bare (110) face of tungsten, tetrakis(dimethylamido)hafnium adsorbed on a full inhibitor layer of ethanol (bound by EtOH → C2H5O* + ½ H2; 6.7 per nm²), less one molecule per cell,, slab cell with a surface area of 1.48 nm²
functional: transition-state theory on r2SCAN+rVV10
remark: not checked against measurements; the reference layer relaxed to a lower form; with estimated vibrations
base-10 logarithm of the rate constant for desorption of the intact molecule in s⁻¹ at 150 °C: 11.9

a-SiO2 with a surface OH coverage of 4.1 per nm², tetrakis(dimethylamido)zirconium adsorbed on a full inhibitor layer of bis(dimethylamino)dimethylsilane (bound by SiMe2(NMe2)2 + H* → SiC4H12N* + C2H7N; 2.1 per nm²), slab cell with a surface area of 1.45 nm²
functional: transition-state theory on ωB97M-V//r2SCAN+rVV10
remark: not checked against measurements; one patch of a glass that a learned potential made; the slab has a lower form; with estimated vibrations
base-10 logarithm of the rate constant for desorption of the intact molecule in s⁻¹ at 150 °C: 10.6
base-10 logarithm of the rate constant for desorption of the intact molecule in s⁻¹ at 250 °C: 12.3

bare (0001) face of ruthenium, (cyclopentadienyl)tris(dimethylamido)hafnium adsorbed on a full inhibitor layer of bis(dimethylamino)dimethylsilane (bound by SiMe2(NMe2)2 → SiC6H17N2* + ½ H2; 1.9 per nm²), slab cell with a surface area of 1.57 nm²
functional: transition-state theory on rev-vdW-DF2//r2SCAN+rVV10
remark: not checked against measurements; with estimated vibrations
base-10 logarithm of the rate constant for desorption of the intact molecule in s⁻¹ at 150 °C: 12.6

clean (100)-oriented TiN surface, (1-ethyl-1,4-cyclohexadiene)(ethylbenzene)ruthenium adsorbed on a full inhibitor layer of acetylacetone (enol) (bound by Hacac → C5H7O2* + ½ H2; 3.4 per nm²), less one molecule per cell,, slab cell with a surface area of 1.78 nm²
functional: transition-state theory on optB88-vdW//r2SCAN+rVV10
remark: not checked against measurements; its electronic state is in doubt; with estimated vibrations
base-10 logarithm of the rate constant for desorption of the intact molecule in s⁻¹ at 150 °C: 9.6
base-10 logarithm of the rate constant for desorption of the intact molecule in s⁻¹ at 250 °C: 11.5
base-10 logarithm of the rate constant for desorption of the intact molecule in s⁻¹ at 350 °C: 12.7

amorphous Si3N4 with 4.3×10¹⁴ cm⁻² NH2 and 4.3×10¹⁴ cm⁻² NH, tetrakis(dimethylamido)molybdenum adsorbed on a full inhibitor layer of acetic acid (bound by AcOH + NH2* → C2H3O2* + NH3; 4.3 per nm²), slab cell with a surface area of 1.16 nm²
functional: transition-state theory on rev-vdW-DF2//r2SCAN+rVV10
remark: not checked against measurements; one patch of a glass that a learned potential made; the slab has a lower form; with estimated vibrations
base-10 logarithm of the rate constant for desorption of the intact molecule in s⁻¹ at 150 °C: 12.8

bare Cu(111), methoxo(methyl)bis(methylcyclopentadienyl)hafnium adsorbed on a full inhibitor layer of butylphosphonic acid (bound by BuPO3H2 → PC4H10O3* + ½ H2; 5.4 per nm²), 1.48 nm² cell
functional: transition-state theory on optB88-vdW//r2SCAN+rVV10
remark: not checked against measurements; with estimated vibrations
base-10 logarithm of the rate constant for desorption of the intact molecule in s⁻¹ at 150 °C: 10.9
base-10 logarithm of the rate constant for desorption of the intact molecule in s⁻¹ at 250 °C: 12.4

a-Al2O3 with a surface OH coverage of 7.2 per nm², H2 adsorbed on a full inhibitor layer of acetic acid (bound by AcOH + OH* → C2H3O2* + H2O; 5.4 per nm²), slab cell with a surface area of 1.11 nm²
functional: transition-state theory on r2SCAN+rVV10
remark: this method missed its lab check on layers' densities and losses; one patch of a glass that a learned potential made; the reference surface relaxed to a lower form; the slab has a lower form
base-10 logarithm of the rate constant for desorption of the intact molecule in s⁻¹ at 350 °C: 13.0
base-10 logarithm of the rate constant for desorption of the intact molecule in s⁻¹ at 450 °C: 13.0

a-HfO2 with a surface OH coverage of 6.7 per nm², HfI4 adsorbed on a full inhibitor layer of acetylacetone (enol) (bound by Hacac + OH* → C5H7O2* + H2O; 3.3 per nm²), slab cell with a surface area of 1.19 nm²
functional: transition-state theory on optB88-vdW//r2SCAN+rVV10
remark: not checked against measurements; one patch of a glass that a learned potential made; the adsorbed precursor has a lower state, perhaps behind a barrier; with estimated vibrations
base-10 logarithm of the rate constant for desorption of the intact molecule in s⁻¹ at 150 °C: 10.3
base-10 logarithm of the rate constant for desorption of the intact molecule in s⁻¹ at 250 °C: 11.8
base-10 logarithm of the rate constant for desorption of the intact molecule in s⁻¹ at 350 °C: 12.7